[BEEF-vdW on rev-vdW-DF2 geometries] clean rutile TiO2 (110) surface, ordered monolayer of the carboxylic acid C7H6O2 (R-COOH → RCOO* + H*, R = phenyl, H* on a surface anion) (remark: not checked against measurements; sensitive to the slab's thickness; a small difference, which magnifies errors; at one density or more, not every molecule is bonded to the surface; at one density or more, protons moved, so the layer isn't quite the equation's product): reaction energy per additional molecule as coverage goes from 3.49 to 5.23 nm⁻² (negative if favourable) = -0.8 eV
[rev-vdW-DF2] clean rutile SnO2 (110) surface, ordered monolayer of the thiol C7H8S (R-SH → RS* + H*, R = benzyl, H* on a surface anion) (remark: not checked against measurements; sensitive to the slab's thickness; a small difference, which magnifies errors): reaction energy per additional molecule as coverage goes from 2.33 to 3.11 nm⁻² (negative if favourable) = -1.8 eV, reaction energy per additional molecule as coverage goes from 3.11 to 4.66 nm⁻² (negative if favourable) = -0.6 eV
[optB88-vdW on rev-vdW-DF2 geometries] pristine (110) facet of Ta, ordered monolayer of the carboxylic acid C12H25NO2 (R-COOH → RCOO* + ½ H2, R = 11-aminoundecyl) (remark: not checked against measurements; a small difference, which magnifies errors; at one density or more, a carboxylate has bent over, and binds through its carbon too): reaction energy per additional molecule as coverage goes from 3.72 to 4.35 nm⁻² (negative if favourable) = -3.5 eV, reaction energy per additional molecule as coverage goes from 4.35 to 5.21 nm⁻² (negative if favourable) = -3.7 eV
[optB88-vdW on rev-vdW-DF2 geometries] bare (110)-oriented RuO2 surface, ordered monolayer of the carboxylic acid C7H6O2 (R-COOH → RCOO* + H*, R = phenyl, H* on a surface anion) (remark: not checked against measurements; r2SCAN+rVV10's magnetism here may be an artefact; a small difference, which magnifies errors; at one density or more, without spin, though the layer may be magnetic): reaction energy per additional molecule as coverage goes from 2.55 to 3.40 nm⁻² (negative if favourable) = -1.9 eV
[r²SCAN+rVV10 on rev-vdW-DF2 geometries] pristine (10-10) facet of Ru, ordered monolayer of the amine C12H27N (R-NH2 → RNH2*, R = dodecyl) (remark: not checked against measurements; a small difference, which magnifies errors): reaction energy per additional molecule as coverage goes from 3.49 to 4.36 nm⁻² (negative if favourable) = -2.0 eV
[BEEF-vdW on rev-vdW-DF2 geometries] bare RuAl(110), ordered monolayer of the thiol C11H24S (R-SH → RS* + ½ H2, R = undecyl) (remark: not checked against measurements; r2SCAN+rVV10's magnetism here may be an artefact; a small difference, which magnifies errors): reaction energy per additional molecule as coverage goes from 3.19 to 3.99 nm⁻² (negative if favourable) = -2.4 eV, reaction energy per additional molecule as coverage goes from 3.99 to 5.32 nm⁻² (negative if favourable) = -1.4 eV
[r²SCAN+rVV10 on rev-vdW-DF2 geometries] bare Ag(111), ordered monolayer of the alcohol C10H5F17O (R-OH → RO* + ½ H2, R = 1H,1H,2H,2H-perfluorodecyl) (remark: not checked against measurements; a small difference, which magnifies errors): reaction energy per additional molecule as coverage goes from 2.32 to 2.78 nm⁻² (negative if favourable) = -0.9 eV, reaction energy per additional molecule as coverage goes from 2.78 to 3.47 nm⁻² (negative if favourable) = -0.6 eV
[optB88-vdW on rev-vdW-DF2 geometries] bare Rh(111), ordered monolayer of the phosphonic acid C8H19O3P (R-PO(OH)2 → RPO3H* + ½ H2, R = octyl) (remark: not checked against measurements; a small difference, which magnifies errors): reaction energy per additional molecule as coverage goes from 3.22 to 4.02 nm⁻² (negative if favourable) = -2.7 eV, reaction energy per additional molecule as coverage goes from 4.02 to 4.60 nm⁻² (negative if favourable) = -2.4 eV
[rev-vdW-DF2] bare (110)-oriented NiAl surface, ordered monolayer of the carboxylic acid C12H24O2 (R-COOH → RCOO* + ½ H2, R = undecyl) (remark: not checked against measurements; a small difference, which magnifies errors): reaction energy per additional molecule as coverage goes from 3.46 to 4.33 nm⁻² (negative if favourable) = -2.7 eV
[r²SCAN+rVV10 on rev-vdW-DF2 geometries] bare monoclinic ZrO2(001), ordered monolayer of the carboxylic acid C7H6O2 (R-COOH → RCOO* + H*, R = phenyl, H* on a surface anion) (remark: not checked against measurements; the surface may rebuild to a lower form; a small difference, which magnifies errors; at one density or more, includes a rearrangement of the surface): reaction energy per additional molecule as coverage goes from 2.48 to 3.73 nm⁻² (negative if favourable) = -2.5 eV
[rev-vdW-DF2] pristine (111) facet of Pt, ordered monolayer of the carboxylic acid C8H8O2 (R-COOH → RCOO* + ½ H2, R = benzyl) (remark: not checked against measurements; a small difference, which magnifies errors): reaction energy per additional molecule as coverage goes from 3.75 to 4.28 nm⁻² (negative if favourable) = 0.5 eV, reaction energy per additional molecule as coverage goes from 4.28 to 5.00 nm⁻² (negative if favourable) = 0.3 eV
[BEEF-vdW on rev-vdW-DF2 geometries] bare GaN(10-10), ordered monolayer of the alcohol C10H5F17O (R-OH → RO* + H*, R = 1H,1H,2H,2H-perfluorodecyl, H* on a surface anion) (remark: not checked against measurements; a small difference, which magnifies errors): reaction energy per additional molecule as coverage goes from 2.03 to 2.43 nm⁻² (negative if favourable) = -3.1 eV, reaction energy per additional molecule as coverage goes from 2.43 to 3.04 nm⁻² (negative if favourable) = -3.8 eV